Calculated properties

formula; space group; method; computed E_gap [eV]
InGa2Te3; C2/m; HSE; 1.76